First-principles data

Q: What does r²SCAN+rVV10 give for the etch step (*Si)(*SiH)SiF2 + HF(g) + H2O(g) → (*SiH)SiF3 + *SiH + H2O(g) (HF breaking the Si-Si back bond, with H2O as the proton's relay; once the site has reacted with 1 HF) on (110)-oriented silicon in which every top surface atom carries one H atom (1.25 nm² slab model) (remark: its k-points omit Γ, so the gap may be too wide)?
A: The highest occupied level of the slab (before the step, relative to vacuum) is -5.50 eV, the lowest unoccupied level of the slab (before the step, relative to vacuum) is -3.45 eV, the highest occupied level of the slab (after the step, with any gaseous product gone, relative to vacuum) is -5.77 eV and the lowest unoccupied level of the slab (after the step, with any gaseous product gone, relative to vacuum) is -3.66 eV.

Q: What does r²SCAN+rVV10 give for the etch step (*O)3Si(SH) + H2O(g) → (*O)3Si(OH) + H2S(g) (H2O replacing SH) on α-cristobalite SiO₂(101) at a single-silanol coverage of 4.9 groups/nm² (1.63 nm² slab model)?
A: The highest occupied level of the slab (before the step, relative to vacuum) is -7.30 eV, the lowest unoccupied level of the slab (before the step, relative to vacuum) is -1.63 eV and the change in the cell's outward dipole (at the transition state, from the surface before the step) is 0.11 e Å.

Q: What does r²SCAN+rVV10 give for the etch step CH3Cl(g) → CH3 (on 1 N) + Cl (on 1 Si), with the surface's N-Si parted (CH3Cl breaking its C-Cl bond) on pristine (101̄0) facet of β-phase Si₃N₄ (1.32 nm² slab model)?
A: The highest occupied level of the slab (before the step, relative to vacuum) is -5.13 eV, the lowest unoccupied level of the slab (before the step, relative to vacuum) is -3.27 eV and the change in the cell's outward dipole (at the transition state, from the surface before the step) is 0.53 e Å.